First-principles data

According to r²SCAN with semicore states, a Ga atom (bonded to 4 O at 1.78 to 1.90 Å) in a-InGaZnO4 model prepared by cooling at 270 K/ps (defect-free, melt-quenched sample 8) (remark: such values missed their lab check; a learned potential made the glass) has a ⁷¹Ga quadrupolar coupling constant C_Q of 27.5 MHz.